Simulation summary

## rhombohedral beryllium mercury zinc telluride BeHg$_2$Zn$_2$Te$_5$ (R3m)
r²SCAN results
calculated density: 6.519 g/cc
⟨d$_{NN}$⟩: 2.630 Å
length of lattice vector a: 4.383 Å
c: 54.16 Å
average Be-site bond length (4 nearest neighbors): 2.574 Å